DFT results

* silicon diarsenide, neutral As-site vacancy (site 3 of 4) in a sheet, simulation box of 48 atoms: HSE06 thickness between the outermost atoms 5.886 Å, average outward breathing displacement of the defect's nearest neighbours -0.385 Å, maximum change in position of a host atom 0.588 Å
* MnTaTi4 (C2/m, monoclinic): r2SCAN cell length a 9.391 Å, unit-cell parameter b 4.467 Å, cell parameter along the c axis 5.453 Å, mass per unit volume 7.448 g cm⁻³, average nearest-neighbour interatomic distance 2.546 Å, conventional-cell β 123.6 deg
* Al3Pt (Cmcm, orthorhombic), neutral Al-site vacancy (3-fold site), simulation box of 32 atoms: r2SCAN maximum change in position of a host atom 0.205 Å
* AsSeCl (P6_3mc, hexagonal), free-standing 2D crystal, 5L: r2SCAN+D3(BJ) average nearest-neighbour interatomic distance 2.623 Å, thickness between the outermost atoms 27.57 Å, mean interlayer distance 6.119 Å
* Ni3Mg (P-4m2, tetragonal), Pd-on-Ni substitution (12-fold site), x_Pd = 11.1%: HISS density of states within about 0.4 eV of the Fermi energy 0.434 states/eV per atom
* SnVO4 (I4_1md, tetragonal): r2SCAN+D3(BJ)-ATM highest spin magnetic moment among all atomic sites 0.893 μ_B
* EuHBr (P4/nmm), (100) surface, 4.1 Å film: PBEsol+SOC valence band maximum below the vacuum level 3.12 eV
* CoRhSrO6 (P312, trigonal), neutral native Rh interstitial, simulation box of 27 atoms: HISS net μ_spin per cell 3 μ_B, highest spin magnetic moment among all atomic sites 0.531 μ_B
* GaAsO4 (C2221), (110) surface, 15.0 Å film: PBEsol+D3(BJ) EA 5.06 eV
* InNi8Sc3 (P3m1, trigonal): HSE06 density of states within about 0.4 eV of the Fermi energy 0.469 states/eV per atom
* RhY2Si2(010) surface (C2/m, monoclinic), 4.2 Å slab: r2SCAN+D3(BJ) (remark: doubtful: it includes the strain energy of another functional's geometry) surface energy 1.90 J/m2
* Ga2SrSi2(11-20) surface (P-3m1, trigonal), 8.4 Å slab: sX-LDA (remark: doubtful: the gap is so narrow that the bands may be crossed or inverted) calculated direct gap E_g,dir 0.325 eV
* OsGa2 (Fddd), (001) surface, 10.9 Å film: LAK electron work function 4.51 eV
* Sn2HfS4Se2 (C2/m, monoclinic), free-standing 2D crystal, 3L: r2SCAN+D3(BJ) average electron effective mass 0.63 m_0
* Zn3SnS4 (P-43m, cubic): PBEsol max. Γ phonon freq. (computed cell) 287.2 cm⁻¹
* BaLa2Te4 (Cmcm), As substituting for Te (next to 2 Ba and 2 La), 1 in 16: r2SCAN ΔE_sub 2.04 eV
* LaCa5N4(010) surface (C2/m, monoclinic), 3.6 Å slab: PET-OMat-S (machine-learned potential) surface energy 0.63 J/m2
* VNbLu2O8 (C2, monoclinic): PBEsol ΔH_f -3.14 eV/atom
* Al8GaInAs8Sb2 (Pm, monoclinic): r2SCAN average electron effective mass 0.12 m_0
* PrRh2Si2 (I4/mmm), (100) surface, 4.0 Å film: PBEsol+U+SOC (remark: doubtful: it includes the strain energy of another functional's geometry) surface energy 1.95 J/m2
* NiPt4Fe4(100) surface (I4/mmm, tetragonal), 16.1 Å slab: PBEsol calculated E_g 0.00 eV
* GeO2 (Pnma), (100) surface, 7.2 Å film: PBEsol+D3 valence band maximum below the vacuum level 6.37 eV
* Mo6Ta (R-3, rhombohedral): PBEsol c33 401.9 GPa, c44 138.2 GPa, VRH Poisson's ratio 0.305, longitudinal sound speed in the polycrystalline material 6.126 km s⁻¹, polycrystalline transverse sound velocity 3.242 km s⁻¹, Debye temperature derived from elastic moduli 431.7 K
* TiHfSi2O8 (Imm2, orthorhombic): PBEsol average volume per atom 9.7 Å³ per atom